When Ga3B3As4Sb2 (P3m1, trigonal) (-3.6% isotropic strain within the (0001) plane) is calculated with GAM, the energy relative to the unstrained cell is 25.43 meV/atom and the mean in-plane stress, positive in tension is -5.768 GPa.
When the Fe-Ni-Cu compound FeNi9Cu2 (P4/mmm, tetragonal) (ε_[001] = +2.4%, uniaxial) is calculated with EAM (force field), the energy relative to the unstrained cell is 2.362 meV/atom and the uniaxial stress, positive in tension is 2.903 GPa.
When Ga4NP2As (Cm) (+3% uniaxial strain along [001], other dimensions held) is calculated with r²SCAN, the energy relative to the unstrained cell is 9.217 meV/atom and the uniaxial stress, positive in tension is 5.265 GPa.
When CdI2-type SiS2 (P-3m1) (+4.5% shear strain between [0001] and [11-20]) is calculated with r2SCAN+D3(BJ), the energy relative to the unstrained cell is 1.195 meV/atom and the shear stress is 0.466 GPa.